We ran RPBE on Co at the Σ11 (332)[1-10] STGB in fcc Cu (boundary loaded with 0.83 solute atoms per nm²) (remark: the same calculation in r2SCAN missed its lab check; the solute's site lies off the boundary plane) and found that its minimum segregation energy over all sites, relative to the most stable bulk Cu site (negative if bound) is 0.00 eV.